DFT results

GaInN2 in R-3m
functional: GGA-PBEsol
shear modulus (Hill average): 110.6 GPa
Young's modulus (Hill average): 279.9 GPa
elastic constant C11: 358.9 GPa
elastic constant C12: 138.1 GPa
elastic constant C13: 95.30 GPa

HfSiC2 in P3m1, trigonal, (0001)-plane biaxial strain: -0.8%
functional: GGA-PBEsol
shear modulus (Hill average): 59.08 GPa
Young's modulus (Hill average): 159.4 GPa
elastic constant C11: 294.2 GPa
elastic constant C12: 102.5 GPa
elastic constant C13: 133.9 GPa

ZnCd3Te4 in P-43m, cubic
functional: GGA-PBEsol
shear modulus (Hill average): 16.19 GPa
Young's modulus (Hill average): 43.22 GPa
highest zone-centre vibration of the computed cell: 166.2 cm⁻¹
energy of mixing from CdTe and ZnTe in the F-43m structure: 6.656 meV/atom
Poisson's ratio (Hill average): 0.335
longitudinal speed of sound in a polycrystal: 3.346 km/s

CdHgSe2 in R3m, rhombohedral
functional: GGA-PBEsol
shear modulus (Hill average): 14.70 GPa
Young's modulus (Hill average): 40.28 GPa
elastic constant C11: 76.93 GPa
elastic constant C12: 42.20 GPa
elastic constant C13: 36.93 GPa
elastic constant C33: 80.54 GPa

MgAg in R-3m, rhombohedral
functional: PET-OMAD-S (machine-learned potential)
shear modulus (Hill average): 27.13 GPa
Young's modulus (Hill average): 71.72 GPa
elastic constant C11: 80.30 GPa
elastic constant C12: 60.40 GPa
elastic constant C44: 51.65 GPa
Poisson's ratio (Hill average): 0.322

AuAl2 in Fm-3m, cubic, with the lattice vectors of PtAl2
functional: PET-OMAD-S (machine-learned potential)
shear modulus (Hill average): 40.13 GPa
Young's modulus (Hill average): 109.6 GPa
elastic constant C11: 171.9 GPa
elastic constant C12: 118.7 GPa
elastic constant C44: 52.84 GPa
Poisson's ratio (Hill average): 0.366

B1 RbBr, under an applied pressure of 3 GPa
functional: GGA-PBE
shear modulus (Hill average): 8.06 GPa
Young's modulus (Hill average): 21.87 GPa
elastic constant C11: 61.27 GPa
elastic constant C12: 7.61 GPa
elastic constant C44: 2.48 GPa
measured: RbBr (Fm-3m) at ambient pressure: Young's modulus 17 GPa (polycrystal, 298 K), C44 3.84 GPa (300 K); RbBr (cubic, Fm-3m) at ambient pressure: C12 5 GPa (single crystal, 300 K); RbBr (fcc, Fm-3m) at ambient pressure: C11 31.55 GPa (single crystal, 300 K, adiabatic, ultrasonic); RbBr (rock salt, Fm-3m) at ambient pressure: shear modulus 6.46 GPa (single crystal, 295 K, Hill average of single-crystal constants, ultrasonic pulse)

NaZn2 in Fd-3m, cubic
functional: PET-OMAD-S (machine-learned potential)
shear modulus (Hill average): 22.43 GPa
Young's modulus (Hill average): 56.67 GPa
elastic constant C11: 66.24 GPa
elastic constant C12: 26.67 GPa
elastic constant C44: 24.40 GPa
Poisson's ratio (Hill average): 0.263